Computed values

When SnS2 (P-3m1) (1T polytype, in shear on (0001) along [-1100], other stresses relaxed) is calculated with r2SCAN+rVV10 (remark: the indices depend on the axes' setting, which may be turned 180° about c from the usual one), the gap between the layers (at 12.2% shear strain) is 3.249 Å, the gap between the layers (at 14% shear strain) is 3.315 Å and the gap between the layers (at 17.5% shear strain) is 3.437 Å.